[SevenNet-0 (machine-learned potential)] MgTaRu2 (#225), neutral Mg_Ru defect, 32-atom cell, from the pure elements: formation energy E_f = 1.4 eV
[DFT-LDA] Cd3S2Te (#186), (10-10)-oriented surface, 3.7 Å film (remark: doubtful: it includes the strain energy of another functional's geometry): surface energy σ = 0.3 J m-2